First-principles data

## CuSn2, (001) film, about 12 Å thick, with In for the outermost Sn
GGA-PBEsol results
density of states within about 0.2 eV of the Fermi level: 0.506 states/eV per atom

## intermetallic MnFe2Ni2 (R-3m)
PBEsol+SOC results
density of states within about 0.2 eV of the Fermi level: 1.146 states/eV per atom
largest spin moment on one atom: 3.005 μB
largest orbital moment on one atom, in size: 0.051 μB

## intermetallic Cr4Rh4Ni5 (110) (I4/m), 19.4-Å-thick slab
GGA-PBEsol results
remark: doubtful
density of states within about 0.2 eV of the Fermi level: 1.324 states/eV per atom
spin polarisation near the Fermi level: 10.03 %
largest spin moment on one atom: 2.549 μB

## BaFe2H6 (barium iron hydride) (P6/mmm)
GAM results
density of states within about 0.2 eV of the Fermi level: 0.238 states/eV per atom
spin polarisation near the Fermi level: -64.53 %
largest spin moment on one atom: 2.650 μB

## Cr4GeC2As (P-6m2)
r²SCAN results
density of states within about 0.2 eV of the Fermi level: 0.780 states/eV per atom
spin polarisation near the Fermi level: 55.37 %
largest spin moment on one atom: 1.642 μB

## ScHf4N4 (scandium hafnium nitride) (I4/m), (001)-oriented surface, 6.7-Å-thick slab
r²SCAN+D3(BJ)-ATM+SOC results
density of states within about 0.2 eV of the Fermi level: 0.442 states/eV per atom

## MgIrGe (P-62m), (10-10) surface, 5.7 Å film
GGA-PBEsol results
density of states within about 0.2 eV of the Fermi level: 0.641 states/eV per atom

## intermetallic AuCu (100) (I4_1/amd), 11.3-Å-thick slab
r²SCAN+D3(BJ)-ATM results
remark: doubtful
density of states within about 0.2 eV of the Fermi level: 0.328 states/eV per atom

## intermetallic Fe2IrAl3 (110) (P4/mmm), 6.2-Å-thick slab
GGA-PBEsol results
density of states within about 0.2 eV of the Fermi level: 0.877 states/eV per atom
spin polarisation near the Fermi level: -58.64 %
largest spin moment on one atom: 1.872 μB

## intermetallic Au3Cu3Ga (0001) (P6_3/m), 11.2-Å-thick slab
vdW-DF-cx results
density of states within about 0.2 eV of the Fermi level: 0.324 states/eV per atom

## ScPdSi (scandium palladium silicide) (P-6m2)
r²SCAN+SOC results
density of states within about 0.2 eV of the Fermi level: 0.366 states/eV per atom

## Sc5Bi4Se (scandium bismuth selenide), (001) slab, with a thickness of about 15 Å, orientation given in the ordered crystal's own axes
r²SCAN results
density of states within about 0.2 eV of the Fermi level: 0.259 states/eV per atom

## intermetallic HfCuZn (10-10) (P-62m), 11.7-Å-thick slab
HSE06 results
density of states within about 0.2 eV of the Fermi level: 0.541 states/eV per atom

## intermetallic CaRhSn2, (001) slab, ca. 15 Å thick, outermost tin exchanged for lead
rVV10 results
density of states within about 0.2 eV of the Fermi level: 0.511 states/eV per atom

## ScNb2Si2 (scandium niobium silicide) (P4/mbm), (100)-oriented surface, 10.3-Å-thick slab
BEEF-vdW results
density of states within about 0.2 eV of the Fermi level: 0.884 states/eV per atom

## Mg5In2Sn2, (001) film, about 12 Å thick (on the ordered crystal's own axes), with Ga for the outermost In
r²SCAN results
remark: doubtful
density of states within about 0.2 eV of the Fermi level: 0.336 states/eV per atom

## TiTaZnC (titanium tantalum zinc carbide), (11-20) slab, ca. 9 Å thick, in the ordered crystal's own setting, outermost Ti sites occupied by Zr
HSE12s+SOC results
density of states within about 0.2 eV of the Fermi level: 0.407 states/eV per atom

## intermetallic Cu3Sn2Bi (10-10) (P6_3/mmc), 7.3-Å-thick slab
GGA-PBEsol results
density of states within about 0.2 eV of the Fermi level: 0.425 states/eV per atom

## HfZr2Ti2N5 (hafnium zirconium titanium nitride) (I4mm), (110)-oriented surface, 4.4-Å-thick slab
N12 results
density of states within about 0.2 eV of the Fermi level: 0.531 states/eV per atom

## Ir2Co (C2/m), (100) surface, 4.7 Å film
BLYP results
density of states within about 0.2 eV of the Fermi level: 1.537 states/eV per atom
spin polarisation near the Fermi level: -15.20 %
largest spin moment on one atom: 1.310 μB

## intermetallic Y4Sc3 (101) (I4/mmm), 13.6-Å-thick slab
optPBE-vdW results
density of states within about 0.2 eV of the Fermi level: 1.815 states/eV per atom

## CoPt, (10-10) film, about 9 Å thick, with Pd for the outermost Pt
r²SCAN results
density of states within about 0.2 eV of the Fermi level: 0.723 states/eV per atom
spin polarisation near the Fermi level: -49.45 %
largest spin moment on one atom: 2.188 μB

## Ba3Cu2Si4 (barium copper silicide) (C2/m)
GGA-PBEsol results
density of states within about 0.2 eV of the Fermi level: 0.619 states/eV per atom
shear modulus (Hill average): 31.19 GPa
Young's modulus (Hill average): 79.16 GPa
Poisson's ratio (Hill average): 0.269
longitudinal speed of sound in a polycrystal: 4.467 km/s
transverse speed of sound in a polycrystal: 2.510 km/s

## WPt3 (P63/mmc), (10-10) surface, 9.5 Å film
GGA-PBEsol results
density of states within about 0.2 eV of the Fermi level: 0.742 states/eV per atom